{"compound": "VTi2SiC4", "space_group": "P3m1", "method": "MACE-MPA-0 (machine-learned potential)", "C44 [GPa]": 42.59, "Hill-averaged Poisson ratio": 0.331, "polycrystalline longitudinal elastic wave velocity vl [km/s]": 7.766, "aggregate shear-wave velocity VS [km/s]": 3.903, "Debye temperature from elastic constants [K]": 567.7}
{"compound": "trigonal AlSiCN", "space_group": "P3m1, no. 156", "system": "under uniaxial strain of -0.8% in the [11-20] direction", "method": "PET-OMAD-S (machine-learned potential)", "strain energy per atom [meV atom⁻¹]": 0.878, "uniaxial stress σ (positive in tension) [GPa]": -3.187}
{"compound": "tetragonal In2Ag2SnSb", "space_group": "P4mm, no. 99", "method": "MACE-MPA-0 (machine-learned potential)", "remark": "without LO-TO splitting", "highest-frequency Γ mode without LO–TO splitting [cm^-1]": 117}
{"compound": "trigonal SrMgPCl", "space_group": "P3m1, no. 156", "method": "PBEsol", "lowest q = 0 optical phonon frequency ν_opt (minus sign if imaginary) [cm^-1]": 124.2, "one-third of the trace of the high-frequency dielectric tensor": 5.252, "Tr(κL)/3 at 300 K [W/(m·K)]": 5.215, "κL (⊥ c, 300 K) [W/(m·K)]": 6.071, "c-axis component of the lattice thermal conductivity tensor at 300 K [W/(m·K)]": 3.503, "average κL at 300 K (isotopically pure) [W/(m·K)]": 5.278}
{"compound": "Ca2STe", "space_group": "R3m", "method": "MGGAC", "calculated energy band gap [eV]": 2.09}
{"compound": "orthorhombic ZrRhNiCu", "space_group": "Pmmm, no. 47", "system": "under uniaxial strain of +4.5% in the [001] direction", "method": "rSCAN", "calculated energy band gap [eV]": 0.00}
{"compound": "orthorhombic Fe2NiPd", "space_group": "Cmmm, no. 65", "method": "HSE06", "ΔEf [eV atom⁻¹]": -0.23}
{"compound": "orthorhombic Co2Al2SnSi", "space_group": "Imma, no. 74", "method": "PBEsol", "bulk elastic modulus [GPa]": 126}
{"compound": "monoclinic ordered In0.5Al0.5Cl3", "space_group": "C2, no. 5", "system": "-0.5% biaxial strain parallel to (001)", "method": "BEEF-vdW", "calculated energy band gap [eV]": 3.62}
{"compound": "PtAu5", "space_group": "C2/m", "system": "at 4 GPa", "method": "EAM (force field)", "remark": "without LO-TO splitting", "highest-frequency Γ mode without LO–TO splitting [cm^-1]": 146}
{"compound": "orthorhombic CaPbTi2O6", "space_group": "Pmm2, no. 25", "method": "PBEsol", "remark": "doubtful", "mh* (harmonic average over directions) [m_0]": 1.375}
{"compound": "orthorhombic TaGe", "space_group": "Fdd2, no. 43", "method": "PBEsol", "density of states N(E) averaged over approximately EF ± 0.4 eV [states/eV per atom]": 0.803}
{"compound": "c-trizirconium tetranitride", "system": "under biaxial strain of +1% in the (110) plane, other dimensions fixed", "method": "PBEsol", "lowest q = 0 optical phonon frequency ν_opt (minus sign if imaginary) [cm^-1]": 129.7}
{"compound": "tetragonal Hf3Ru2Co", "space_group": "P4/mmm, no. 123", "method": "r²SCAN+rVV10", "density of states N(E) averaged over approximately EF ± 0.2 eV [states/eV per atom]": 0.488}
{"compound": "tetragonal Ir2ZnAl", "space_group": "I4/mmm, no. 139", "method": "LDA", "density of states N(E) averaged over approximately EF ± 0.4 eV [states/eV per atom]": 0.328}
{"compound": "Ca2ScRuO6", "space_group": "Fm-3m", "method": "PBEsol", "remark": "not the ground state; doubtful", "lowest q = 0 optical phonon frequency ν_opt (minus sign if imaginary) [cm^-1]": -211.1}
{"compound": "hexagonal PtTiGa", "space_group": "P63/mmc, no. 194", "method": "PBEsol", "density of states N(E) averaged over approximately EF ± 0.2 eV [states/eV per atom]": 1.020}
{"compound": "tetragonal Y2NBi", "space_group": "P4/nmm, no. 129", "system": "under biaxial strain of +2% in the (110) plane, other dimensions fixed", "method": "PBEsol", "remark": "without LO-TO splitting", "highest-frequency Γ mode without LO–TO splitting [cm^-1]": 489}
{"compound": "rhombohedral GaAl4AsSb4", "space_group": "R3m, no. 160", "method": "PBEsol", "atomic volume [A^3/atom]": 27.9}
{"compound": "Ca2LaNbO6", "space_group": "R3", "system": "-2% biaxial strain in the (0001) plane", "method": "r2SCAN", "strain energy per atom [meV atom⁻¹]": 9.189, "mean in-plane stress σ∥ (positive = tensile) [GPa]": -5.171}
{"compound": "monoclinic Cu4Pt", "space_group": "C2/m, no. 12", "method": "r2SCAN", "mean distance d_avg of the 12 nearest atoms from the Pt site [angstrom]": 2.603}
{"compound": "monoclinic Ag3AlGa2Se6", "space_group": "C2, no. 5", "method": "r2SCAN", "volumetric mass density [g cm⁻³]": 5.390, "mean distance to the closest neighbouring atom [angstrom]": 2.479, "lattice parameter a [angstrom]": 13.88, "b-axis lattice constant [angstrom]": 5.582, "unit-cell parameter c [angstrom]": 8.457, "cell angle beta (conventional cell) [deg]": 115.0}
{"compound": "trigonal RbHgInBr6", "space_group": "P312, no. 149", "method": "PBEsol", "C33 [GPa]": 11.25, "C44 [GPa]": 5.04, "Hill-averaged Poisson ratio": 0.357, "polycrystalline longitudinal elastic wave velocity vl [km/s]": 2.037, "aggregate shear-wave velocity VS [km/s]": 0.961, "Debye temperature from elastic constants [K]": 96.99}
{"compound": "Mo4ZnGeC2", "space_group": "P-6m2", "method": "rSCAN", "density of states N(E) averaged over approximately EF ± 0.2 eV [states/eV per atom]": 0.463}
{"compound": "FeCuC5N6O", "space_group": "I4mm", "system": "+2.4% biaxial strain in the (001) plane, other dimensions held", "method": "SevenNet-l3i5+D3(BJ) (machine-learned potential)", "lowest q = 0 optical phonon frequency ν_opt (minus sign if imaginary) [cm^-1]": -62.49}
{"compound": "orthorhombic CaAg3Zn2", "space_group": "Cmmm, no. 65", "method": "optB88-vdW", "density of states N(E) averaged over approximately EF ± 0.2 eV [states/eV per atom]": 0.422}
{"compound": "hexagonal ZrAuZn", "space_group": "P63/mmc, no. 194", "method": "r2SCAN", "atomic volume [A^3/atom]": 17.5}
{"compound": "VFeO3", "space_group": "R3", "method": "PBEsol", "volumetric mass density [g cm⁻³]": 5.418, "mean distance to the closest neighbouring atom [angstrom]": 1.905, "lattice parameter a [angstrom]": 4.892, "mean distance d_avg of the 6 nearest atoms from the V site [angstrom]": 1.955}
{"compound": "rhombohedral LiLaS2", "space_group": "R-3m, no. 166", "method": "PBEsol", "atomic volume [A^3/atom]": 22.2}
{"compound": "AgGa4AlSe8", "space_group": "P-42m", "method": "SevenNet-l3i5 (machine-learned potential)", "polycrystalline shear modulus in the Voigt-Reuss-Hill approximation [GPa]": 15.92, "VRH Young's modulus [GPa]": 40.65, "C11 [GPa]": 48.83, "C12 [GPa]": 30.08, "C13 [GPa]": 20.29, "C33 [GPa]": 38.96}
{"compound": "HfNH", "space_group": "F-43m", "method": "PBEsol", "remark": "without LO-TO splitting", "highest-frequency Γ mode without LO–TO splitting [cm^-1]": 1179}
{"compound": "tetragonal MgGa2SiSb4", "space_group": "I-42m, no. 121", "method": "PBEsol", "remark": "doubtful", "Tr(κL)/3 at 300 K [W/(m·K)]": 10.51, "κL (⊥ c, 300 K) [W/(m·K)]": 10.67, "average κL at 300 K (isotopically pure) [W/(m·K)]": 10.63}